Computed values

Q: What does hybrid DFT (HSE06) give for orthorhombic tungstia (Pbcn)?
A: The theoretical E_gap is 2.79 eV.
Measurements on WO3 (P21/c) find a band gap of 2.8 eV (approximate).

Q: What does DFT-PBEsol give for orthorhombic As1 Hf2 Mg2 Sb1 (Cmcm) (+0.5% equibiaxial strain in (001))?
A: The cell volume per atom is 21.3 Å^3/atom.